First-principles data

| crystal | symmetry | theory | mean distance from the Zr site to its 5 nearest neighbours [Å] |
|---|---|---|---|
| BaZrO3 | P2_1/m, no. 11 | HSE06 hybrid DFT | 2.046 |